First-principles data

| Crystal | Space group | Method | Wavenumber of the lowest-lying optical phonon at the Brillouin zone centre (negative if imaginary) [cm^-1] | Relative permittivity εr (electronic contribution, averaged over directions) | Directionally averaged long-wavelength refractive index |
|---|---|---|---|---|---|
| ordered Ba0.5Ca0.5AgTeF | P4mm, no. 99 | DFT (r2SCAN) | 48.23 | 5.916 | 2.432 |